## F-terminated amorphous Al2O3 (7.2 F nm⁻²), surface Al atom (bonded to F and 3 O, and to N of the adsorbate; 1.5 Å below the adsorbate-free surface's top heavy atom) beside intact adsorbed SiH3(NiPr2), surface coverage 0.90 nm⁻²
PBEsol ΔSCF on r2SCAN+rVV10 geometries results
remark: its lab check passed, but had no case like this; one small patch, and a learned potential made the glass; the surface is metastable, as it has a lower form; a bond of the surface opens
XPS chemical shift of Al 2p3/2 from the substrate component: 0.65 eV